* Y₃ScO₆ (Cmc2₁, orthorhombic), neutral Sc-on-Y antisite (6-fold site), 40-atom host supercell: HSE06 hybrid DFT calculated widest DOS gap near the Fermi level EF 5.448 eV, calculated energy separation between the highest filled and lowest empty states 5.448 eV
* orthorhombic CuGeO₃, Pt incorporated on the Ge sublattice, substituted fraction x = 1/8: PBEsol+DMFT (remark: not the ground state) largest screened d-shell local moment in the paramagnetic phase 0.865 μB, largest equal-time local magnetic moment of any d shell 0.944 μB
* CaLaCuGa, film with its surfaces parallel to the (110) planes, approximately 10 Å thick: GGA-PBEsol workfunction 3.05 eV
* YSc₄AlN₆ (Cm, monoclinic), neutral N vacancy (next to 2 Al and 4 Sc), 24-atom host supercell: optB86b-vdW calculated energy separation between the highest filled and lowest empty states 0.000 eV
* Pt₃Au (110) (P4/mmm, tetragonal), slab thickness = 3.9 Å: PET-OMat-S (machine-learned potential) surface energy 1.61 J m⁻²
* In3BAs2Sb2 (Cm), (010) surface, 6.3 Å film: HSE06 hybrid DFT electron affinity 4.50 eV
* B2 VRu, Re incorporated on the vanadium sublattice, substituted fraction x = 1/16: PET-OMat-S (machine-learned potential) ΔE_sub 0.90 eV
* PtTe (R3̄m, rhombohedral), Mo incorporated on the Pt sublattice, substituted fraction x = 1/14: HSE06 hybrid DFT density of states N(E) averaged over approximately EF ± 0.4 eV 0.370 states/eV per atom
* Ba₂SrCa (112̄0) (R3m, rhombohedral), slab thickness = 8.3 Å: HSE06 hybrid DFT workfunction 2.39 eV
* YbF3 (Pnma): HSEsol (remark: doubtful; 4f levels left out) calculated widest DOS gap near the Fermi level EF 9.789 eV
* Ba₂Pt₄Ga₃Sb (C222, orthorhombic), neutral Sb-on-Pt antisite (site 1 of 3), 30-atom host supercell, chemical potentials taken from the elemental phases: r2SCAN+rVV10 (remark: doubtful: it includes the strain energy of another functional's geometry) ΔEf 0.85 eV
* CuNb₂Sb₃ (P4̄m2, tetragonal): PBEsol+DMFT largest screened d-shell local moment in the paramagnetic phase 0.171 μB, largest equal-time local magnetic moment of any d shell 1.766 μB, quasiparticle mass renormalization 1.129